Calculated properties

1. Cu6SnGa (space group Pmm2): PBEsol lattice constant a 4.240 Å, lattice constant b 5.339 Å, lattice constant c 4.577 Å, density 9.129 g/cm³, mean distance to the nearest neighbour 2.566 Å